First-principles data

Task: estimate the DFT-PBEsol result for a neutral Mg-on-Cd antisite defect (MgCd) in MgCdSe2 (space group I-42d) (32-atom simulation cell).
Answer: mean outward displacement of first-shell atoms from the defect site -0.060 Å and max. displacement of host atoms 0.060 Å